Computed values

HF* → F* + H* on F-precovered Mo(110) (7.1 F atoms/nm²), 1.12 nm² surface supercell; optB88-vdW//rev-vdW-DF2 (remark: the same calculation in rev-vdW-DF2 missed its lab check on clean surfaces' barriers); transition-state destabilisation relative to the clean surface, both energies referenced to the gas (positive = less stable): 0.42 eV
reaction Ru(chd)(CO)3* + O* → Ru(CO)3* + cyclo[CH(O)CH2CH2CHCHCH]* on Ru(0001) precovered with 7.5 O per nm², 1.59 nm² cell, chd: 1,3-cyclohexadiene; rev-vdW-DF2 (remark: this method missed its lab check on clean surfaces' barriers; the barrier may be too high, as the path starts above the reactants' lowest state; only an estimate, as no saddle converged; the clean surface's cell may differ in width; the clean surface's value is doubtful); transition-state destabilisation relative to the clean surface, both energies referenced to the gas (positive = less stable): 2.77 eV